## alpha-Si<sub>3</sub>N<sub>4</sub>, interstitial oxygen
DD-RSH-CAM results
remark: this charge state isn't settled
O–N nearest-neighbour bond length for charge +2: 1.19 Å